r2SCAN+D3(BJ)-ATM gives a neutral O vacancy (next to 1 Pt and 2 Sn) in a sheet of SnPtO4 (36-atom cell) (remark: doubtful) a VBM depth below vacuum of 7.33 eV.

DFT-LDA predicts that the (100) facet of Hg₄PbSe₅ [Imm2] (4.4 Å film) has a VBM depth below vacuum of 5.66 eV.

r2SCAN meta-GGA predicts that Mn at the Y position (17-fold site) in YSi3 [I4/mmm] (substituted fraction x = 1/8) has a substitutional energy of 2.78 eV.

DFT-LDA gives the (11-20) surface of CaSn2Te3 [P-3m1] (8.9 Å film) a conduction band minimum below the vacuum level of 3.68 eV.

r2SCAN meta-GGA predicts that In(Zn) (site 3 of 3) in AlZn₇ [P6̄m2] (1 in 21) (remark: doubtful: the k-mesh, or the interpolation on it, may be too coarse) has a length of lattice vector a of 5.292 angstrom, a cell length c of 4.972 angstrom, a ⟨dNN⟩ (dopant site, 12-fold coordination) of 2.917 angstrom and an atomic volume change ΔΩ/Ω0 of 4.054 %.

r2SCAN+D3(BJ) gives Mgᵢ⁰ in Cd₃Mg₃S₄Te₂ [Cm] (36-atom cell) a net μ_spin per cell of 0.000 μB and a maximum atom-resolved spin moment of 0.000 μB.

DFT (PBEsol) predicts that Au₃TiMg₂ [P4/mmm] has a D(E) averaged from about 0.2 eV below to about 0.2 eV above EF of 0.527 states/eV per atom, a spin polarization near the Fermi level of 16.17 % and a maximum atom-resolved spin moment of 0.632 μB.

HSE06 hybrid DFT predicts that a neutral O interstitial in Ca8Y [I4/mmm] (27-atom cell, Ca-rich) (remark: doubtful: it includes the strain energy of another functional's geometry) has a defect formation enthalpy ΔHf of -5.39 eV.

r2SCAN meta-GGA predicts that the (010) facet of Ir₅Mn [Cmmm] (11.4 Å film) has a D(E) averaged from about 0.2 eV below to about 0.2 eV above EF of 1.025 states/eV per atom, a spin polarization near the Fermi level of 22.09 % and a maximum atom-resolved spin moment of 3.159 μB.

HSEsol+SOC gives the (110) facet of AlMoTi₂ [P4/mmm] (13.7 Å film) a D(E) averaged from about 0.2 eV below to about 0.2 eV above EF of 0.651 states/eV per atom.

rVV10 predicts that a sheet of AsNbO4 [P-1] (2 layers) has a VBM depth below vacuum of 6.32 eV.

r2SCAN meta-GGA gives Mo(Cu) in delafossite GaCuO₂ [R3̄m] (25% Mo) a length of lattice vector a of 2.969 angstrom, a cell length c of 17.72 angstrom, a ⟨dNN⟩ (dopant site, 2-fold coordination) of 2.053 angstrom and an atomic volume change ΔΩ/Ω0 of 3.538 %.

r2SCAN meta-GGA predicts that the (100) surface of V2Co2Au [P4/mbm] (13.6 Å film) has a D(E) averaged from about 0.2 eV below to about 0.2 eV above EF of 1.201 states/eV per atom.

DFT (PBEsol) predicts that AgCoRuNb [Pmmm] has a D(E) averaged from about 0.4 eV below to about 0.4 eV above EF of 0.713 states/eV per atom, a spin polarization near the Fermi level of -43.69 % and a maximum atom-resolved spin moment of 0.800 μB.

r2SCAN meta-GGA gives Ni(V) in VN [I4₁md] (1 in 18) a substitutional energy of 4.41 eV.

r2SCAN meta-GGA gives the (112̄0) facet of Na₂KCsTe₂ [P3̄m1] (10.7 Å film) a theoretical Eg of 2.28 eV.

DFT (PBEsol) gives Cu substituting for B (6-fold site) in MgB4 [Pnma] (1 in 32) a substitutional energy of 2.78 eV.

r2SCAN+SOC predicts that the (100) facet of Sn₂Ru₂Mg [P4/mbm] (11.2 Å film) has a D(E) averaged from about 0.2 eV below to about 0.2 eV above EF of 0.608 states/eV per atom.

vdW-DF3-opt1 predicts that the (010) facet of Ge₂Si₂C [Cm] (5.4 Å film) has an electron work function of 5.19 eV.

r2SCAN+SOC gives the (100) facet of Au₄LaBa [I4̄m2] (6.3 Å film) (remark: doubtful: it includes the strain energy of another functional's geometry) a surface energy per unit area of 0.86 J m-2.

r2SCAN meta-GGA predicts that Al₆Rh₃WNb₂ [Cmmm] has a ρ_calc of 7.928 g/cm3, a mean NN distance of 2.611 angstrom, a length of lattice vector a of 4.129 angstrom, a unit-cell parameter b of 12.38 angstrom, a cell length c of 6.883 angstrom and an average distance from Nb to its 12 nearest neighbors of 2.868 angstrom.

vdW-DF-cx gives Si(C) in Mo₃TaCN₃ [P3m1] (1 in 4) (remark: doubtful: the average over energy may be far from the value at the Fermi level itself, and can even change the other way) a D(E) averaged from about 0.4 eV below to about 0.4 eV above EF of 0.335 states/eV per atom.

DFT (PBEsol) gives a neutral Ta-on-W antisite in Ta3W2 [I4/mmm] (25-atom cell) a D(E) averaged from about 0.4 eV below to about 0.4 eV above EF of 0.926 states/eV per atom.

SevenNet-l3i5 (machine-learned potential) gives S(Te) (5-fold site) in a sheet of SnGeTe₂ (1 in 18) a substitutional energy of -0.41 eV.